[MACE-MPA-0 (machine-learned potential)] Zn2SnSiN4 [Pc]: energy of formation = -0.4 eV/atom
[vdW-DF2] α-Zr [P63/mmc] (remark: without LO-TO splitting): top optical phonon = 149 cm-1
[PET-OMat-S (machine-learned potential)] InAlPSb [Pmm2] (remark: without LO-TO splitting): top optical phonon = 352 cm-1
[r2SCAN+rVV10] PbSnAs2 [No. 160]: mean electron mass = 0.37 m_e
[LDA] rock-salt columbium carbide, (001) biaxial strain, ε = -2.4%: density of states within about 0.2 eV of the Fermi level = 0.341 states/eV per atom, mean Fermi velocity = 8.472 10⁵ m/s, energy relative to the unstrained cell = 35.51 meV/atom, mean in-plane stress, positive in tension = -23.09 GPa
[HSE06] ZnSnO2 [No. 99]: calculated smallest direct gap = 2.565 eV
[r²SCAN] aluminium monoselenide (AlSe), isolated sheet: energy of formation = -0.8 eV/atom
[PET-OMAD-S (machine-learned potential)] PbSn4Se5 [No. 139]: volume = 27 Å³/atom